First-principles data

RPBE//rev-vdW-DF2 gives the net reaction RuH$_2$(PF$_3$)$_4$ (gas) + 4 O$_3$ (gas) ⟶ Ru (solid) + 4 POF$_3$ (gas) + H$_2$ (gas) + 4 O$_2$ (gas) (remark: this method missed its lab check, putting depositions too far uphill) a Gibbs reaction energy at 200 °C, all gases at 1 bar each of -17.09 eV, a Gibbs reaction energy at 300 °C, all gases at 1 bar each of -17.62 eV and a Gibbs reaction energy at 400 °C, all gases at 1 bar each of -18.12 eV.